DFT results

PBE0@PBE run on 1T-hafnium(IV) selenide [P-3m1, no. 164], ultrathin sheet, 4-layer finished: electron affinity = 4.45 eV
PET-OMat-S (machine-learned potential) run on FeCu [P4/mmm] (remark: doubtful: the cell and its end members may not have kept one structure) finished: energy of mixing from Fe and Cu in the Fm-3m structure = 94.07 meV/atom
optB88-vdW run on Ga2TeSe [P3m1, no. 156], neutral Cu in an interstitial position (Cu_{i}), calculated in a cell of 48 atoms finished: calculated gap between filled and empty levels = 0.000 eV
DFT (PBE) run on aluminium nitride [Fm-3m, no. 225], substitutional C on the N site (C_{N}), 1/27 substitution (remark: doubtful: the moment doesn't fit the electron count, so bands are partly filled on this k-mesh) finished: net spin moment of the cell = 0.793 μB, largest spin moment on one atom = 0.201 μB
PBE+D3(BJ) run on HfTiS4 [P-3m1, no. 164], neutral native Hf interstitial (Hf_{i}), calculated in a cell of 24 atoms (remark: doubtful) finished: net spin moment of the cell = 0.190 μB, largest spin moment on one atom = 0.039 μB
DFT (PBEsol) run on Al3GaN4 [Cm, no. 8] finished: mean electron effective mass = 0.26 electron masses
DFT (r2SCAN) run on AgCu2Sn [P21/m], neutral Ag vacancy, 32-atom cell finished: density of states within about 0.4 eV of the Fermi level = 0.255 states/eV per atom
MACE-MPA-0+D3(BJ) (machine-learned potential) run on vacancy-ordered double perovskite caesium hexachloroplumbate(IV) [Fm-3m, no. 225], (110) facet, 7.6 Å thick film finished: surface energy = 0.17 J/m²